First-principles data

We ran r2SCAN+rVV10 on TaNi₄Ga in C2/m and found that its cell volume per atom is 12.0 Å^3/atom.